Simulation summary

In₄MgMnS₈ (space group R3m, no. 160), Sb replacing S (next to 3 In and 1 Mg), 1 in 16 by r2SCAN+rVV10 (remark: not the ground state; doubtful: it includes the strain energy of another functional's geometry) -> substitution energy 3.23 eV
GeHg₂Te₄ (space group I4̄, no. 82), Ag replacing Hg (site 2 of 2), 1 in 10 by PBEsol -> substitution energy 0.48 eV
scandium monotelluride (space group P6₃/mmc, no. 194), Mn replacing Sc, 1 in 16 by BEEF-vdW (remark: doubtful: it includes the strain energy of another functional's geometry) -> substitution energy 1.81 eV
Cu₁₀SrZr (space group Pmmm, no. 47), Zn replacing Cu (site 2 of 5), 1 in 20 by optB88-vdW (remark: doubtful: it includes the strain energy of another functional's geometry) -> substitution energy -0.25 eV
YFeIrSi2 (space group I-4m2), Mn substituting for Fe, 1 in 5 by LDA (remark: doubtful: it includes the strain energy of another functional's geometry) -> substitution energy 0.68 eV
BeZnSi2P4 (space group I-4), Bi substituting for Zn, 1 in 5 by PBEsol -> substitution energy 3.29 eV
C₅Mo₄SiW₂ (space group P3m1, no. 156), Sn replacing Si, 1 in 4 by r²SCAN -> substitution energy 2.20 eV
Si₃Y (space group I4/mmm, no. 139), Bi replacing Y (12-fold site), 1 in 8 by optB88-vdW (remark: doubtful: it includes the strain energy of another functional's geometry) -> substitution energy 4.39 eV
Pt3Au (space group Cmmm), Zn substituting for Au, 1 in 8 by MACE-MPA-0 (machine-learned potential) -> substitution energy -1.66 eV
BaGa₄Pd₂Pt (space group R3̄m, no. 166), Al replacing Ga (13-fold site), 1 in 16 by r²SCAN -> substitution energy -0.66 eV
B2 ruthenium aluminide (space group Pm3̄m, no. 221), Pt replacing Al, 1 in 16 by PBEsol -> substitution energy 1.82 eV
B11 TiAg (space group P4/nmm), Bi substituting for Ti, 1 in 16 by r²SCAN -> substitution energy 0.79 eV
SrNbNO2 (space group P4mm), La substituting for Sr, 1 in 8 by PET-OMAD-S (machine-learned potential) -> substitution energy 0.82 eV
niggliite (PtSn), Ir replacing Pt, 1 in 16 by vdW-DF-cx (remark: doubtful: it includes the strain energy of another functional's geometry) -> substitution energy 0.67 eV
C₄SiTa₂Zr (space group P3m1, no. 156), Hf replacing Zr, 1 in 4 by r2SCAN+SOC -> substitution energy -0.11 eV
CuGaHg₂Te₄ (space group I4̄2m, no. 121), Sb replacing Te, 1 in 16 by PBEsol -> substitution energy 0.68 eV